DFT results

According to PET-OMat-S (machine-learned potential), the FeMnVTi (110) surface (P4mm, tetragonal) (slab thickness = 4.1 Å) has a surface energy of 2.49 J/m^2.

According to MACE-MPA-0 (machine-learned potential), the Co4ZrCaSi4 (010) surface (C2/m, monoclinic) (slab thickness = 3.8 Å) has a surface energy of 1.90 J/m^2.

At the PET-OMat-S (machine-learned potential) level, the (100) surface of CoCuGe2 (Pmn21) (7.1 Å film) shows a surface energy of 1.29 J/m^2.

According to DFT (PBE), AlGa2N2P (Cm, monoclinic) has a G_VRH of 72.76 GPa, an E_VRH of 181.7 GPa, a νH of 0.248 and a Vickers hardness (empirical model) of 10.99 GPa.

At the WC level, the (001) surface of Ni3Al4 (C2/m) (4.6 Å film) (remark: doubtful: it includes the strain energy of another functional's geometry) shows a surface energy of 1.42 J/m^2.

According to rev-vdW-DF2, the (110) surface of WGeSi (I4mm) (6.9 Å film) has a density of states N(E) averaged over approximately EF ± 0.2 eV of 0.654 states/eV per atom.

At the DFT (PBE) level, a sheet of Ga3TeSeS shows a mixing enthalpy ΔH_mix with respect to Ga3TeSe2 and Ga3TeS2 in the same 2D structure of 0.535 meV per atom.

At the AM05 level, a C(N) center (next to 3 La, 1 N and 3 Ti) in MoTiLa2N4 (P-6m2, hexagonal) (1/16 substitution) (remark: doubtful: it includes the strain energy of another functional's geometry) shows a substitution energy of 2.82 eV.

According to DFT (PBEsol), CuZnNi2 (Fm-3m, cubic) has a Fermi velocity averaged over the Fermi surface of 6.048 10⁵ m/s.

According to DFT (PBEsol), the alpha-magnesium dihydride (001) surface (slab thickness = 18.0 Å) has an electron affinity χ of 2.13 eV.

At the DFT-LDA level, InAu2Ag2Y (Imm2, orthorhombic) shows a volume per atom of 19.0 Å³ per atom.

According to DFT (PBE), a Se(Cl) center in Cs2Rb2PCl (R-3m, rhombohedral) (1/4 substitution) (remark: doubtful) has a total spin magnetic moment of the cell of 1 Bohr magnetons.